At the r2SCAN level, an O atom (bonded to 2 Ga and 1 Zn; 2.80 Å from the defect) at an O vacancy holding one H (charge -1; as H on metal; the missing O was bonded to 3 In and 1 Ga; nearest metals Ga at 2.0 Å, In at 2.2 Å, In at 2.3 Å, In at 2.7 Å and In at 3.0 Å) in amorphous InGaZnO4 of low density (5.53 g/cm³) (remark: such values missed their lab check; a learned potential made the glass; metals trap two of the electrons, and in HSE06 such forms are almost never as stable as charge +1) shows a quadrupole coupling C_Q of ¹⁷O of 4.91 MHz and a field-gradient asymmetry η of 0.62.